With r²SCAN+U, we obtain for trigonal Cr1 Er1 O6 Te1 (P-31c, #163) (remark: 4f moments left out) a maximum local magnetic moment of 2.43 Bohr magnetons, a saturation magnetization of 0.00 T and an energetic preference for ferromagnetism over the lowest-lying alternative ordering of -6 meV per magnetic atom.
Calculations on rhombohedral Nb3 Sn2 Ti3 (R32, #155) with r²SCAN yield a maximum local magnetic moment of 0.34 Bohr magnetons, a saturation magnetization of 0.14 T, an abs((N_↑ − N_↓)/(N_↑ + N_↓)) at E_F of 9 % and an energetic preference for ferromagnetism over the lowest-lying alternative ordering of 5 meV per magnetic atom.
With r²SCAN, we obtain for hexagonal Co6 Ta1 W1 (P-6m2, #187) (remark: the magnetic order is undecided) a maximum local magnetic moment of 1.18 Bohr magnetons, a saturation magnetization of 0.00 T, an abs((N_↑ − N_↓)/(N_↑ + N_↓)) at E_F of 0.00 % and an energetic preference for ferromagnetism over the lowest-lying alternative ordering of -2 meV per magnetic atom.
Calculations on rhombohedral Cr3 Mg2 S8 Y1 (R-3m, #166) with r²SCAN yield a maximum local magnetic moment of 2.80 Bohr magnetons, a saturation magnetization of 0.00 T and an energetic preference for ferromagnetism over the lowest-lying alternative ordering of -2 meV per magnetic atom.
With r²SCAN, we obtain for monoclinic Si1 Y2 Zn1 (P21/m, #11) a maximum local magnetic moment of 0.11 Bohr magnetons, a saturation magnetization of 0.08 T and an abs((N_↑ − N_↓)/(N_↑ + N_↓)) at E_F of 24 %.
Calculations on rhombohedral Be3 Co4 V1 (R-3m, #166) with r²SCAN (remark: the magnetic order is undecided) yield a maximum local magnetic moment of 0.27 Bohr magnetons, a saturation magnetization of 0.00 T, an abs((N_↑ − N_↓)/(N_↑ + N_↓)) at E_F of 0.00 % and an energetic preference for ferromagnetism over the lowest-lying alternative ordering of 0.0 meV per magnetic atom.
With r²SCAN, we obtain for Er5Ni2In (I4/mcm) (remark: 4f moments left out; the magnetic order is undecided) a maximum local magnetic moment of 0.03 Bohr magnetons, a saturation magnetization of 0.02 T, an abs((N_↑ − N_↓)/(N_↑ + N_↓)) at E_F of 7 % and an energetic preference for ferromagnetism over the lowest-lying alternative ordering of 2 meV per magnetic atom.
Calculations on hexagonal C1 Cr2 Ga1 (P63/mmc, #194) with r²SCAN yield a maximum local magnetic moment of 1.84 Bohr magnetons, a saturation magnetization of 0.00 T, an abs((N_↑ − N_↓)/(N_↑ + N_↓)) at E_F of 0.00 % and an energetic preference for ferromagnetism over the lowest-lying alternative ordering of -102 meV per magnetic atom.